[DFT-PBE] Nd4PbSrO8 (Amm2, #38): net moment = 0.86 μB/atom
[vdW-DF-cx] Cu2Co (I4/mmm, #139), +2% (110) biaxial strain: net moment = 0.52 μB/atom